Compound  Case  Method  Remark  Result
Co(Me-amd)2 adsorbed on Co/Si-terminated CoSi(100) precovered with 6.4 Cl per nm²  1.56 nm² cell, Me-amd: N,N'-dimethylacetamidinate  rev-vdW-DF2  this method missed its lab check on clean surfaces  adsorption energy (negative if bound) -2.55 eV
H2S adsorbed on bare β-Si3N4(0001)  coverage 0.67 per nm², intact  RPA+rSE@PBEsol//r2SCAN+rVV10  not checked against measurements; the surface is metastable, as it has a lower form; at best metastable, as a reacted form is lower in r2SCAN+rVV10  adsorption energy (negative if bound) -1.43 eV
BF3 on Si(100)-(2×1) bearing a NH2–H pair on every dimer in the same-side (non-alternating) arrangement along the row  adsorbed without dissociation, 0.85/nm²  ωB97M-V//r2SCAN+rVV10  not checked against measurements  adsorption energy (negative if bound) -1.48 eV
Ir(EtCp)(cod) adsorbed on Ir(111) precovered with 7.4 O per nm²  1.61 nm² cell, cod: 1,5-cyclooctadiene  RPBE//rev-vdW-DF2  the same calculation in rev-vdW-DF2 missed its lab check on clean surfaces; includes a transfer of charge that depends on the cell, and is probably overstated  adsorption energy (negative if bound) 0.29 eV
CH3CCH on the Si-terminated (111) surface of C54-phase TiSi2  -  optB88-vdW//rev-vdW-DF2  the same calculation in rev-vdW-DF2 missed its lab check  adsorption energy (negative if bound) -2.33 eV; formation energy (against CH4(g) and H2(g)) 2.44 eV
GeF4 adsorbed on hydroxylated α-Al2O3(0001), with 15.3 bridging OH per nm²  coverage 0.73 per nm², intact  ωB97M-V//r2SCAN+rVV10  not checked against measurements  adsorption energy (negative if bound) -1.38 eV
AlEt3 adsorbed on bare α-quartz SiO2(0001), closed by siloxane bridges  coverage 0.70 per nm², intact  r2SCAN+rVV10  not checked against measurements; counts from the monomer, though the vapour can be largely dimers  adsorption energy (negative if bound) -0.68 eV
SiHF3 on (110)-oriented tetragonal MoSi2 with a mixed Mo/Si terminating layer  -  optB88-vdW//rev-vdW-DF2  the same calculation in rev-vdW-DF2 missed its lab check  adsorption energy (negative if bound) -1.06 eV; formation energy (against HF(g), SiH4(g) and H2(g)) -5.13 eV
AlHCl2/Mo(110)  -  rev-vdW-DF2  this method missed its lab check; some starts fell apart, so it may be short-lived  adsorption energy (negative if bound) -2.60 eV; formation energy (against Al(s), HCl(g) and H2(g)) -4.27 eV
Hf(NMe2)4 adsorbed on Ge(100)-(2×1), with one Cl on each dimer atom  adsorbed without dissociation, 0.78/nm²  RPBE-D3//r2SCAN+rVV10  not checked against measurements; the gap nearly closes, so it's sensitive to the cell and method; at best metastable, as a reacted form is lower in r2SCAN+rVV10  adsorption energy (negative if bound) -0.61 eV
Ru(C6H6)(chd) adsorbed on Ru(0001) precovered with 7.5 H per nm²  1.59 nm² cell, chd: 1,3-cyclohexadiene  optB88-vdW//rev-vdW-DF2  the same calculation in rev-vdW-DF2 missed its lab check on clean surfaces  adsorption energy (negative if bound) -1.54 eV; change in adsorption energy from the clean surface (positive if weaker) 0.11 eV
fluorine atom bound to the bare rhodium(111) surface  at an adsorbate coverage of 1.01 per square nanometre  RPBE  the same calculation in r2SCAN+rVV10 missed its lab check  adsorption energy (negative if bound) -3.30 eV; adsorption energy (against half a free F2 molecule) -2.32 eV
WF6 on the (111) face of fluorinated bixbyite Y2O3 with 3.1 bridging F/nm²  adsorbed without dissociation, 0.52/nm²  ωB97M-V//r2SCAN+rVV10  not checked against measurements  adsorption energy (negative if bound) -2.83 eV
MoO2Cl2 on hydroxylated monoclinic HfO2(-111) with 2.3 terminal and 2.3 bridging OH per nm²  adsorbed without dissociation, 0.76/nm²  ωB97M-V//r2SCAN+rVV10  not checked against measurements  adsorption energy (negative if bound) -2.41 eV
FeCp2 adsorbed on bare Cu(111)  adsorbed without dissociation, 1.14/nm²  rev-vdW-DF2  the same calculation in r2SCAN+rVV10 missed its lab check  adsorption energy (negative if bound) -0.59 eV
methanol on the bare GaAs(110) surface  adsorbed without dissociation, 0.74/nm²  RPBE-D3//r2SCAN+rVV10  the same calculation in r2SCAN+rVV10 missed its lab check  adsorption energy (negative if bound) -0.75 eV